First-principles data

| Formula | System | Functional | Remark | NQCC C_Q for ¹⁷O [MHz] | Quadrupolar asymmetry parameter η_Q |
|---|---|---|---|---|---|
| amorphous InGaZnO4 with a low mass density of 4.75 g cm⁻³ | O atom (bonded to 2 Ga and 1 Zn; 2.93 Å from the defect) at an O vacancy holding one H (charge +1; as H on metal; the missing O was bonded to 2 In and 1 Ga; nearest metals Ga at 1.8 Å, In at 2.3 Å, In at 2.7 Å, Zn at 3.2 Å and In at 3.5 Å) | DFT-r2SCAN | such values missed their lab check; a learned potential made the glass; the sign means little, as η is near 1 | 5.49 | 0.95 |